Simulation summary

crystal; symmetry; case; theory; result
monoclinic CoNi₇Si₂Ge₂; Pm; pressure: 15 GPa; PET-OMat-S (machine-learned potential); volume 10.6 Å³ per atom
WC-type zirconium monotelluride; -; uniaxial strain ∥ [1-100]: -1.5%; PET-MAD-S 1.6 (machine-learned potential); "strain energy 1.566 meV atom⁻¹; axial stress under uniaxial loading (tensile positive) -1.446 GPa"
Mg2SiSe4; Fd-3m; -; optPBE-vdW; minimum optical phonon frequency ω_min at the Γ point (imaginary modes negative) 66.42 cm⁻¹
Ga6AsP5; C222; -; evGW@r2SCAN; theoretical minimum direct band gap 2.221 eV